First-principles data

With harmonic transition-state theory on optB88-vdW//rev-vdW-DF2, we obtain for the rearrangement of adsorbed Ta(NH)I2 to adsorbed Ta(HI)NI on the N-terminated (10-11) surface of ε-TaN (remark: the same calculation in rev-vdW-DF2 missed its lab check on barriers) a log10 of the forward rate constant in s⁻¹ (200 °C) of -13.1, a log10 of the forward rate constant in s⁻¹ (300 °C) of -8.4, a log10 of the forward rate constant in s⁻¹ (400 °C) of -5.1 and a log10 of the backward rate constant in s⁻¹ (300 °C) of 7.4.
Calculations on the reaction Ni(CH2CHCH2)(Cp)* → Ni(cyclo[CCHCHCHCH])(CH2CHCH2)* + H* on Ni(111) with harmonic transition-state theory on optB88-vdW//rev-vdW-DF2 (remark: the same calculation in rev-vdW-DF2 missed its lab check on barriers) yield a log10 of the forward rate constant in s⁻¹ (200 °C) of 8.3, a log10 of the forward rate constant in s⁻¹ (300 °C) of 9.1, a log10 of the forward rate constant in s⁻¹ (400 °C) of 9.7, a log10 of the backward rate constant in s⁻¹ (300 °C, per site at unit coverages) of -5.6 and a log10 of the reaction probability per collision from the gas (300 °C) of 0.0.
Calculations on the reaction POF3* → PF3* + O* on Mo(110) with harmonic transition-state theory on RPBE//rev-vdW-DF2 yield a log10 of the forward rate constant in s⁻¹ (200 °C) of 12.5, a log10 of the forward rate constant in s⁻¹ (300 °C) of 12.5, a log10 of the forward rate constant in s⁻¹ (400 °C) of 12.5, a log10 of the backward rate constant in s⁻¹ (300 °C, per site at unit coverages) of -0.2 and a log10 of the reaction probability per collision from the gas (300 °C) of 0.0.
Calculations on the reaction Ti(CH3CH(CH3)O)4* → Ti(CH3CH(CH3)O)3* + CH3CH(CH3)O* on N/Ti-terminated TiN(100) with harmonic transition-state theory on optB88-vdW//rev-vdW-DF2 (remark: the same calculation in rev-vdW-DF2 missed its lab check on barriers) yield a log10 of the forward rate constant in s⁻¹ (200 °C) of -3.1, a log10 of the forward rate constant in s⁻¹ (300 °C) of -0.1, a log10 of the forward rate constant in s⁻¹ (400 °C) of 1.9, a log10 of the backward rate constant in s⁻¹ (300 °C, per site at unit coverages) of 8.7 and a log10 of the reaction probability per collision from the gas (300 °C) of 0.0.
With harmonic transition-state theory on rev-vdW-DF2, we obtain for CH2NH2* → CH2* + NH2* on Al/Ni-terminated NiAl(110) (remark: this method missed its lab check on barriers) a log10 of the forward rate constant in s⁻¹ (200 °C) of 2.0, a log10 of the forward rate constant in s⁻¹ (300 °C) of 4.1, a log10 of the forward rate constant in s⁻¹ (400 °C) of 5.5 and a log10 of the backward rate constant in s⁻¹ (300 °C, per site at unit coverages) of 3.9.
With harmonic transition-state theory on rev-vdW-DF2, we obtain for the reaction Ru(EtCp)2* → Ru(cyclo[C(CHCH3)CHCHCHCH])(EtCp)* + H* on Ru/Si-terminated CsCl-type RuSi(110) (remark: this method missed its lab check on barriers) a log10 of the forward rate constant in s⁻¹ (200 °C) of 4.8, a log10 of the forward rate constant in s⁻¹ (300 °C) of 6.1, a log10 of the forward rate constant in s⁻¹ (400 °C) of 7.0, a log10 of the backward rate constant in s⁻¹ (300 °C, per site at unit coverages) of 7.2 and a log10 of the reaction probability per collision from the gas (300 °C) of -3.9.
With harmonic transition-state theory on r2SCAN+rVV10//rev-vdW-DF2, we obtain for the elementary step cyclo[CH2CH2CH2CH2CH]* → cyclo[CH2CH2CH2CHCH]* + H* on the Ru(0001) surface (remark: the same calculation in rev-vdW-DF2 missed its lab check on barriers) a log10 of the forward rate constant in s⁻¹ (200 °C) of 13.0, a log10 of the forward rate constant in s⁻¹ (300 °C) of 13.1, a log10 of the forward rate constant in s⁻¹ (400 °C) of 13.1 and a log10 of the backward rate constant in s⁻¹ (300 °C, per site at unit coverages) of 6.8.
With harmonic transition-state theory on RPBE//rev-vdW-DF2, we obtain for the decomposition of adsorbed HCHO to adsorbed CH2 and adsorbed O on the silicon-terminated (10-11) face of hexagonal MoSi2 a log10 of the forward rate constant in s⁻¹ (200 °C) of 0.9, a log10 of the forward rate constant in s⁻¹ (300 °C) of 3.0, a log10 of the forward rate constant in s⁻¹ (400 °C) of 4.5, a log10 of the backward rate constant in s⁻¹ (300 °C, per site at unit coverages) of -6.0 and a log10 of the reaction probability per collision from the gas (300 °C) of -3.1.
Calculations on Ta(CH3CH(CH2)CH3)Br4* dissociation to TaBr4* and CH3CH(CH2)CH3* on Al-terminated Al3Ta(110) with harmonic transition-state theory on optB88-vdW//rev-vdW-DF2 (remark: the same calculation in rev-vdW-DF2 missed its lab check on barriers; the barrier may be too low, as DFT didn't follow the whole path) yield a log10 of the forward rate constant in s⁻¹ (200 °C) of 11.6, a log10 of the forward rate constant in s⁻¹ (300 °C) of 11.8, a log10 of the forward rate constant in s⁻¹ (400 °C) of 11.9 and a log10 of the backward rate constant in s⁻¹ (300 °C, per site at unit coverages) of 0.4.
Calculations on the loss of one F atom from adsorbed SiFI3 to the Ni/Si-terminated NiSi(111) surface, leaving SiI3* and F* with harmonic transition-state theory on RPBE//rev-vdW-DF2 (remark: the path may rise further; only an estimate, as no saddle converged; further bonds break past the saddle; the reactant is unbound in this method, so this means little) yield a log10 of the forward rate constant in s⁻¹ (200 °C) of 6.7, a log10 of the forward rate constant in s⁻¹ (300 °C) of 7.7 and a log10 of the forward rate constant in s⁻¹ (400 °C) of 8.4.
Calculations on the reaction SiCl2I2* → SiCl2I* + I* on Co/Si-terminated CoSi(100) with harmonic transition-state theory on optB88-vdW//rev-vdW-DF2 (remark: the same calculation in rev-vdW-DF2 missed its lab check on barriers; an adsorbed state has a lower form, perhaps behind a barrier) yield a log10 of the forward rate constant in s⁻¹ (200 °C) of 11.7, a log10 of the forward rate constant in s⁻¹ (300 °C) of 11.9 and a log10 of the forward rate constant in s⁻¹ (400 °C) of 12.0.
With harmonic transition-state theory on rev-vdW-DF2, we obtain for the splitting of cyclo[CH2CH2CH2CH2CH] into cyclo[CH2CH2CH2CHCH] and atomic hydrogen on silicon-terminated MnP-type RhSi(011) (all species adsorbed, axes b < a < c) (remark: this method missed its lab check on barriers) a log10 of the forward rate constant in s⁻¹ (200 °C) of 2.0, a log10 of the forward rate constant in s⁻¹ (300 °C) of 4.0, a log10 of the forward rate constant in s⁻¹ (400 °C) of 5.3 and a log10 of the backward rate constant in s⁻¹ (300 °C, per site at unit coverages) of 8.4.
With harmonic transition-state theory on r2SCAN+rVV10//rev-vdW-DF2, we obtain for the elementary step CH2CH* + * → C2H2* + H* on Rh(211) (remark: the same calculation in rev-vdW-DF2 missed its lab check on barriers; the slab's lower magnetic state isn't used) a log10 of the forward rate constant in s⁻¹ (200 °C) of 11.9, a log10 of the forward rate constant in s⁻¹ (300 °C) of 12.1, a log10 of the forward rate constant in s⁻¹ (400 °C) of 12.1 and a log10 of the backward rate constant in s⁻¹ (300 °C, per site at unit coverages) of 5.6.
Calculations on the reaction CH3CC* → CH2CC* + H* on Al-terminated RuAl(100) with harmonic transition-state theory on rev-vdW-DF2 (remark: this method missed its lab check on barriers) yield a log10 of the forward rate constant in s⁻¹ (200 °C) of -2.8, a log10 of the forward rate constant in s⁻¹ (300 °C) of -0.2, a log10 of the forward rate constant in s⁻¹ (400 °C) of 1.6 and a log10 of the backward rate constant in s⁻¹ (300 °C, per site at unit coverages) of 2.0.
With harmonic transition-state theory on r2SCAN+rVV10//rev-vdW-DF2, we obtain for the reaction AlI3* → AlI2* + I* on Al/Rh-terminated RhAl(110) (remark: the same calculation in rev-vdW-DF2 missed its lab check on barriers; it probably has a faster way to split; no saddle, as the path falls straight to the products) a log10 of the forward rate constant in s⁻¹ (200 °C) of 13.0, a log10 of the forward rate constant in s⁻¹ (300 °C) of 13.1, a log10 of the forward rate constant in s⁻¹ (400 °C) of 13.1 and a log10 of the reaction probability per collision from the gas (300 °C) of 0.0.
With harmonic transition-state theory on r2SCAN+rVV10//rev-vdW-DF2, we obtain for the elementary step CH3CH2CH2CH3* + * → CH3CH2CH2CH2* + H* on tetragonal WSi2(112) with Si termination (remark: the same calculation in rev-vdW-DF2 missed its lab check on barriers) a log10 of the forward rate constant in s⁻¹ (200 °C) of -0.7, a log10 of the forward rate constant in s⁻¹ (300 °C) of 1.4, a log10 of the forward rate constant in s⁻¹ (400 °C) of 2.9, a log10 of the backward rate constant in s⁻¹ (300 °C, per site at unit coverages) of -7.0 and a log10 of the reaction probability per collision from the gas (300 °C) of -10.7.
With harmonic transition-state theory on RPBE//rev-vdW-DF2, we obtain for dissociation of adsorbed SiF4 into adsorbed SiF3 and an adsorbed F atom on Si-terminated PtSi(011) (axes b < a < c) (remark: the reactant is unbound in this method, so this means little) a log10 of the forward rate constant in s⁻¹ (200 °C) of 0.7, a log10 of the forward rate constant in s⁻¹ (300 °C) of 2.6 and a log10 of the forward rate constant in s⁻¹ (400 °C) of 3.9.
Calculations on the reaction Al(C2H5)* → Al* + C2H5* on Al-terminated γ-TiAl(110) with harmonic transition-state theory on RPBE//rev-vdW-DF2 yield a log10 of the forward rate constant in s⁻¹ (200 °C) of -1.2, a log10 of the forward rate constant in s⁻¹ (300 °C) of 1.2, a log10 of the forward rate constant in s⁻¹ (400 °C) of 2.9 and a log10 of the backward rate constant in s⁻¹ (300 °C, per site at unit coverages) of 10.7.
Calculations on the reaction CuI* + H* → Cu* + HI* on Al-terminated θ-CuAl2(001) with harmonic transition-state theory on RPBE//rev-vdW-DF2 (remark: a lower path, on which other bonds change too, may exist; only an estimate, as no saddle converged) yield a log10 of the forward rate constant in s⁻¹ (200 °C, per site at unit coverages) of -5.5, a log10 of the forward rate constant in s⁻¹ (300 °C, per site at unit coverages) of -2.3 and a log10 of the forward rate constant in s⁻¹ (400 °C, per site at unit coverages) of 0.0.
Calculations on the reaction W((CH3)3CN)(N(CH3)2)* → W(N(CH3)2)* + (CH3)3CN* on W(110) with harmonic transition-state theory on r2SCAN+rVV10//rev-vdW-DF2 (remark: the same calculation in rev-vdW-DF2 missed its lab check on barriers; an earlier saddle may be higher; the saddle is mainly another motion than the bond's breaking) yield a log10 of the forward rate constant in s⁻¹ (200 °C) of 7.0, a log10 of the forward rate constant in s⁻¹ (300 °C) of 8.0, a log10 of the forward rate constant in s⁻¹ (400 °C) of 8.7 and a log10 of the backward rate constant in s⁻¹ (300 °C, per site at unit coverages) of 8.5.
Calculations on the reaction Ni(CH3N(CH3)CH2CHN(CH3)CH3)* → Ni* + CH3N(CH3)CH2CHN(CH3)CH3* on Ni-terminated δ-Ni2Si(100) (axes b < a < c) with harmonic transition-state theory on r2SCAN+rVV10//rev-vdW-DF2 (remark: the same calculation in rev-vdW-DF2 missed its lab check on barriers) yield a log10 of the forward rate constant in s⁻¹ (200 °C) of 4.4, a log10 of the forward rate constant in s⁻¹ (300 °C) of 5.9, a log10 of the forward rate constant in s⁻¹ (400 °C) of 7.0 and a log10 of the backward rate constant in s⁻¹ (300 °C, per site at unit coverages) of 7.4.
With harmonic transition-state theory on rev-vdW-DF2, we obtain for the reaction NH* + O* → OH* + N* on Si-terminated C49-TiSi2(021) (axes a < c < b) (remark: this method missed its lab check on barriers; the barrier may be too low, as DFT didn't follow the whole path) a log10 of the forward rate constant in s⁻¹ (200 °C, per site at unit coverages) of 2.0, a log10 of the forward rate constant in s⁻¹ (300 °C, per site at unit coverages) of 4.0, a log10 of the forward rate constant in s⁻¹ (400 °C, per site at unit coverages) of 5.3 and a log10 of the backward rate constant in s⁻¹ (300 °C, per site at unit coverages) of 6.6.
With harmonic transition-state theory on r2SCAN+rVV10//rev-vdW-DF2, we obtain for c-[CCHCHCHCHCH]* + O* → c-[CCCHCHCHCH]* + OH* on Ir(211) (remark: the same calculation in rev-vdW-DF2 missed its lab check on barriers) a log10 of the forward rate constant in s⁻¹ (200 °C, per site at unit coverages) of -5.3, a log10 of the forward rate constant in s⁻¹ (300 °C, per site at unit coverages) of -2.1, a log10 of the forward rate constant in s⁻¹ (400 °C, per site at unit coverages) of 0.2 and a log10 of the backward rate constant in s⁻¹ (300 °C, per site at unit coverages) of 0.9.
With harmonic transition-state theory on r2SCAN+rVV10//rev-vdW-DF2, we obtain for the reaction Zr(CH3)(Cp)* → Zr(CH3)* + (Cp)* on Si-terminated ZrSi2(021) (axes c < a < b) (remark: the same calculation in rev-vdW-DF2 missed its lab check on barriers) a log10 of the forward rate constant in s⁻¹ (200 °C) of -9.2, a log10 of the forward rate constant in s⁻¹ (300 °C) of -5.1, a log10 of the forward rate constant in s⁻¹ (400 °C) of -2.1 and a log10 of the backward rate constant in s⁻¹ (300 °C, per site at unit coverages) of 3.9.